Computed values

We ran LDA on monoclinic Sn$_{2}$SiC (space group Cm) (same cell size and shape as Ge$_{2}$SiC) and found that its computed band gap is 0.00 eV. When NaLiTaNbO6 (space group R3) is calculated with LDA, the computed band gap is 3.19 eV.